First-principles data

compound	case	theory	remark	result
bare MgO(100)	ligand transfer O* + TaF5 → O-TaF4* + F*, which hands F to a top Mg atom (originally bonded to 5 O), 1.41 nm² cell	ωB97M-V//r²SCAN+rVV10	not checked against measurements	binding energy of the reactant on the surface before reaction (negative if bound) -3.31 eV; energy of the product relative to the separated reactants -0.60 eV
InF3 (01-12)	ligand transfer F* + SiCl4 → Cl* + SiFCl3, which hands Cl to a top In atom (originally bonded to 6 F; already with 2 Cl in place of as many F), simulation cell with a 1.17 nm² cross-section parallel to the surface	RPBE//r²SCAN+rVV10	not checked against measurements	binding energy of the reactant on the surface before reaction (negative if bound) 0.65 eV